First-principles data

HSE06 predicts that chalcopyrite-type NaPN<sub>2</sub> has a magnetization M of 0.00 μB/atom.

HSE06 gives Ba<sub>3</sub>Fe<sub>2</sub>O<sub>6</sub> (P2<sub>1</sub>/c) a magnetization M of 0.00 μB/atom.

r2SCAN predicts that BeZnSi<sub>2</sub>P<sub>4</sub> (I-42m) has a magnetization M of 0.00 μB/atom.

vdW-DF3-opt2 predicts that Sb<sub>2</sub>OSe<sub>2</sub> (C2/m) has a magnetization M of 0.00 μB/atom.

r2SCAN predicts that Ti3Ga2O (P4132) has a magnetization M of 0.00 μB/atom.

r2SCAN+U+rVV10 predicts that CaCo<sub>4</sub>(TeO<sub>3</sub>)<sub>4</sub>Cl<sub>2</sub> (C2/c) has a magnetization M of 0.00 μB/atom.

r2SCAN predicts that CaTh<sub>3</sub>N<sub>4</sub> (Pm-3m) has a magnetization M of 0.00 μB/atom.

r2SCAN+rVV10 gives Na<sub>2</sub>Cu<sub>2</sub>Si<sub>4</sub>O<sub>11</sub>·2H<sub>2</sub>O (P-1) a magnetization M of 0.00 μB/atom.

r2SCANh predicts that BaZnOSe (Cmcm) has a magnetization M of 0.00 μB/atom.

r2SCAN gives BaMgSi (P4/nmm) a magnetization M of 0.00 μB/atom.

r2SCAN+rVV10 predicts that triclinic Na<sub>4</sub>P<sub>4</sub>O<sub>12</sub>·4H<sub>2</sub>O has a magnetization M of 0.00 μB/atom.

r2SCAN+U predicts that Ca2AlCrO5 (Ima2) has a magnetization M of 0.00 μB/atom.